[PBEsol on HSE06 geometries] wurtzite AlN (P6₃mc), Be–Ti complex (Be_Al–Ti_Al), charge +1, spin 1/2, about Cs symmetry: total net spin on aluminum atoms = 0.02 electrons, total net spin on beryllium atoms = 0.01 electrons, total net spin on nitrogen atoms = 0.96 electrons, total net spin on titanium atoms = 0.01 electrons
[PBEsol on HSE06 geometries] theta-Al₂O₃, Ga–Hf complex (Ga_Al–Hf_Al), charge 0, spin 1/2, on the Al site with 4 O at a mean 1.77 Å and the Al site with 6 O at a mean 1.93 Å, about C1 symmetry (remark: this charge is never the stable one): total net spin on aluminum atoms = 0.13 electrons, total net spin on gallium atoms = 0.16 electrons, total net spin on hafnium atoms = 0.28 electrons, total net spin on oxygen atoms = 0.43 electrons